With DFT (LDA), we obtain for tetragonal Ba2 Ir1 N1 Zn1 in P4/mmm a N(E) within ~0.2 eV of E$_{F}$ of 0.484 states/eV per atom. With CAM-B3LYP, we obtain for tetragonal Cd3 Hg2 Se1 Te4 in I$\bar{4}$m2 a calculated minimum direct band gap of 2.856 eV. With HSE03, we obtain for tetragonal Cu1 Ga1 Mg4 in I422 a K$_{0}$ of 50 GPa. With DFT (PBEsol), we obtain for SnHf2SiO8 in Cmmm a volume of 11 Å^3/atom. Calculations on tetragonal Ca2 N2 Pd1 in I4/mmm with DFT (PBEsol) yield a volume of 15 Å^3/atom. With DFT (PBEsol), we obtain for Ca2BiI in R-3m (remark: doubtful) an ε(0) of 15. With MS0, we obtain for tetragonal B2 In1 La2 N2 Ni1 in P$\bar{4}$m2 a volume of 14 Å^3/atom. With MACE-MPA-0 (machine-learned potential), we obtain for monoclinic Ba1 In4 O8 Sr1 in Pm a shear sound speed (polycrystalline) of 2.529 km/s and a Debye temperature (elastic) of 335.9 K. With optB88-vdW, we obtain for rocksalt YN in Fm$\bar{3}$m (+3% strain applied along the [001] axis) an energy relative to the unstrained structure of 10.74 meV per atom and a uniaxial tensile stress (negative in compression) of 7.567 GPa. Calculations on tetragonal In2 N4 Sn1 Zn1 in I$\bar{4}$ with AM05 yield a volume of 14 Å^3/atom. With r²SCAN+SOC, we obtain for orthorhombic Nb1 Ti1 Zn1 in Imm2 (remark: doubtful: it includes the strain energy of another functional's geometry) an E$_{f}$ of -0.1 eV atom⁻¹. Calculations on NbAgCo4 in F-43m (on the lattice of NbAgCu4) with DFT (r2SCAN) yield a N(E) within ~0.2 eV of E$_{F}$ of 1.011 states/eV per atom, a spin polarization near the Fermi level of -59.05 % and a largest single-site spin moment (m$_{max}$) of 1.828 μ_B.